Computed values

We ran r2SCAN meta-GGA on SrRhBi in No. 11 and found that its shortest interatomic distance d_min is 2.692 angstrom.
When the (010) surface plane of Mg2C3 in No. 12 (7.0 Å thick film) is calculated with HSE03, the electron affinity is 2.28 eV.
When a 2D slab of Hf3TaSe4Te4 in No. 8 (1 monolayer) is calculated with r2SCAN+D3(BJ), the E_vac − E_F is 4.80 eV.
We ran DFT-LDA on ZnPbTi4N2 in No. 187 and found that its N(E) within ~0.4 eV of E_F is 0.596 states/eV per atom.
When V3Se3S in No. 8 is calculated with DFT (PBEsol) (remark: doubtful: it relaxed to a cell whose proportions differ from the given one's by over 8%), the N(E) within ~0.4 eV of E_F is 0.584 states/eV per atom, the spin polarization around the Fermi energy is 14.23 %, the largest atomic spin magnetic moment is 1.389 Bohr magnetons and the mixing enthalpy with respect to C2/m V3Se4 and C2/m V3S4 is -14.04 meV/atom.
We ran WC on the (10-10) surface of PdNiCu2 in R-3m (5.2 Å film) (remark: doubtful) and found that its E_vac − E_F is 4.68 eV.
We ran mBEEF on V3P in No. 223 and found that its N(E) within ~0.4 eV of E_F is 0.751 states/eV per atom.
We ran r2SCAN meta-GGA on Ni8N in No. 225 and found that its net magnetization is 0.41 μB per atom.